First-principles data

* TlHF2, (100) slab, about 9 Å thick (on the ordered crystal's own axes), with Br for the outermost F: MVS ionization potential (IP) 7.14 eV
* Ba-Ca-Zn compound BaCaZn (P4/nmm): PBEsol (remark: without LO-TO splitting) highest optical phonon frequency at Γ 167 cm⁻¹
* zirconium iridium boride ZrIr3B4 (P6_3/m): BEEF-vdW average DOS within approximately ±0.4 eV of the Fermi level 0.272 states/eV per atom
* ordered BaMnAl0.5In2.5 (I4/mmm): PET-OMat-S (machine-learned potential) (remark: not the ground state) transverse sound velocity v_t of the polycrystalline aggregate 2.284 km/s, Debye temperature from elastic constants 253.4 K
* ordered SnSi1.5Ge1.5C (C2): M05-2X calculated widest DOS gap near the Fermi level E_F 2.479 eV, calculated energy separation between the highest filled and lowest empty states 2.479 eV
* Ni4ZnO8 (R-3m), Co substituting for Ni (site 1 of 2), 1 in 8: r2SCAN+rVV10 (remark: not the ground state) average DOS within approximately ±0.4 eV of the Fermi level 0.323 states/eV per atom, spin polarisation in the vicinity of the Fermi level -19.02 %, net spin magnetic moment per cell 4.781 μB, maximum spin magnetic moment on a single atom 2.723 μB
* Ti2PtNiAl2 (P-6m2): HISS average DOS within approximately ±0.2 eV of the Fermi level 0.503 states/eV per atom
* BiTeO4 (P1), Se_Te (3-fold site), 1 in 8: r2SCAN lattice constant a 5.609 Å, cell parameter along the b axis 7.021 Å, unit-cell parameter c 9.975 Å, average distance from the dopant site to its 3 nearest neighbors 1.731 Å, change in cell volume per atom 0.173 %